{"formula": "the reaction CH3CH2I* → C2H5* + I* on Ru(0001) precovered with 2.9 CH2CHCH2 per nm²", "case": "1.02 nm² cell", "xc": "RPBE//rev-vdW-DF2", "remark": "the program warned about an electronic state; any barrier to entering the layer is left out", "energy of the transition state relative to the gas-phase reactant [eV]": 0.44}